Calculated properties

| Crystal | Space group | System | Functional | Volume [Å³/atom] |
|---|---|---|---|---|
| MnP-type MoAs | Pnma | -0.75% uniaxial strain along [010] | r2SCAN+rVV10 | 16.1 |